First-principles data

| formula | symmetry | system | functional | remark | result | experimental value |
|---|---|---|---|---|---|---|
| wurtzite AlAs | P63mc | on the lattice of GaAs | PBE0@PBE | - | calculated E$_{gap}$ 3.01 eV | unstrained AlAs (cubic, F-43m): band gap 2.16 eV (indirect) |
| SnGeSb$_{4}$Se$_{8}$ | No. 8 | +3% biaxial strain in the (010) plane | GGA-PBEsol | - | strain energy per atom 8.992 meV per atom; average of the two in-plane principal stresses (tension taken as positive) 1.639 GPa | - |
| HfTi3O8 | P2/c | P2/c order with 25% unlike pairs | GFN1-xTB (tight binding) | - | average volume per atom 10.8 Å³/atom | - |
| WSnSe$_{4}$ | No. 187 | - | rev-vdW-DF2 | - | single-crystal elastic constant C33 36.63 GPa; single-crystal elastic constant C44 5.09 GPa; Poisson's ratio from the Hill-averaged bulk and shear moduli 0.310 | - |
| anatase TiO$_{2}$ | - | -1% biaxial strain in the (110) plane | LDA (VWN) | doubtful | directional harmonic mean hole mass ⟨1/m$_{h}$*⟩⁻¹ 1.378 mₑ | unstrained TiO2 (anatase, I41/amd): hole mass 0.8 m_e (298 K) |
| ZnIn$_{2}$SnO$_{6}$ | No. 187 | at 5 GPa | HSE06 | - | calculated E$_{gap}$ 0.28 eV | - |
| Ag$_{3}$Cl$_{2}$Br | No. 71 | - | GFN1-xTB (tight binding) | - | average volume per atom 22.9 Å³/atom | - |
| Ga$_{5}$AlN$_{6}$ | No. 8 | - | PBEsol+D3(BJ) | - | electron effective mass m* 0.18 mₑ | - |
| HfSnSe$_{4}$ | No. 164 | - | HSE06 | - | calculated E$_{g}$^dir 1.659 eV | - |
| SrLaFe$_{2}$O$_{5}$ | No. 26 | - | PBE+U | - | average volume per atom 14.0 Å³/atom | - |
| alpha-LiGaO$_{2}$ | - | -0.5% uniaxial strain along [0001] | PBE0@PBE | - | calculated E$_{g}$^dir 6.626 eV | unstrained LiGaO2 (Pna21): band gap 5.2 eV |
| Zn$_{3}$O$_{2}$S | No. 44 | at 12 GPa | GGA-PBEsol | - | electron effective mass m* 0.14 mₑ | - |
| Cs$_{2}$LiBiBr$_{6}$ | No. 225 | +1% uniaxial strain along [111] | GGA-PBEsol | doubtful | electron effective mass m* 0.48 mₑ | - |
| GaBN$_{2}$ | No. 187 | - | GGA-PBEsol | - | electron effective mass m* 0.72 mₑ | - |
| PdAu | No. 227 | - | GGA-PBE | doubtful: it includes the strain energy of another functional's geometry | E$_{form}$ -0.07 eV per atom | - |
| Ti$_{3}$Se$_{2}$O$_{4}$ | No. 5 | - | LDA | doubtful: it includes the strain energy of another functional's geometry | E$_{form}$ -2.35 eV per atom | - |
| Pb2SnTiO6 | P4mm | - | GGA-PBE | - | electron effective mass m* 0.54 mₑ | - |
| TaMoCo$_{6}$ | No. 187 | - | revPBE | - | electronic density of states near the Fermi level (within about 0.2 eV) 0.981 states/eV per atom | - |
| NiCl$_{2}$ | - | nanosheet, on the lattice of ZnCl2 | GGA-PBE | - | net magnetization 0.67 μB per atom | - |
| MgCd$_{2}$Te$_{3}$ | No. 156 | on the lattice of MgZn2Te3 | GGA-PBEsol | - | directional harmonic mean hole mass ⟨1/m$_{h}$*⟩⁻¹ 0.273 mₑ | - |
| ZrSi$_{3}$O$_{8}$ | No. 42 | - | PBE0@PBE | - | calculated E$_{g}$^dir 7.306 eV | - |
| Sr$_{2}$CaF$_{6}$ | No. 71 | +1.2% biaxial strain in the (001) plane | GGA-PBEsol | - | average volume per atom 15.2 Å³/atom | - |
| Mg2CdZnO4 | Pm | +1.6% biaxial strain in the (001) plane | GGA-PBE | - | average volume per atom 13.5 Å³/atom | - |
| AuAsF$_{4}$ | No. 65 | on the lattice of AuSbF4 | HSE06@PBE | - | calculated E$_{g}$^dir 2.265 eV | - |
| Cu$_{2}$ZnTiSe$_{4}$ | No. 121 | at 4 GPa | r²SCAN | - | a 5.546 Å; unit-cell parameter c 10.87 Å; mass per unit volume 5.526 g/cc; average distance from each atom to its closest neighbor 2.375 Å; average of the 4 shortest interatomic distances from the Ti site 2.395 Å | - |
| Ti$_{2}$SiGe | No. 12 | -3.6% biaxial strain in the (001) plane | GGA-PBEsol | - | maximum first-shell bond length around silicon 3.173 Å; out-of-plane strain normal to (001) 4.906 % | - |
| In3NPAs | P3m1 | - | GGA-PBE | doubtful: it includes the strain energy of another functional's geometry | E$_{form}$ 0.05 eV per atom | - |
| Y2ScAlO6 | R-3 | - | GGA-PBEsol | without LO-TO splitting | highest-frequency Γ mode without LO–TO splitting 714 1/cm | - |
| ZrWN$_{2}$ | No. 187 | - | r²SCAN | - | electronic density of states near the Fermi level (within about 0.2 eV) 0.108 states/eV per atom | - |
| Na3BN2 | P21/c | +1.6% biaxial strain in the (100) plane, other dimensions held | GGA-PBEsol | - | electron effective mass m* 0.45 mₑ | - |
| CsRbBr8 | Pc | - | PET-OMat-S (machine-learned potential) | - | average volume per atom 41.5 Å³/atom | - |
| Ta$_{8}$CN$_{7}$ | No. 6 | - | r²SCAN | - | shortest N nearest-neighbour distance 2.005 Å; maximum first-shell bond length around nitrogen 2.144 Å | - |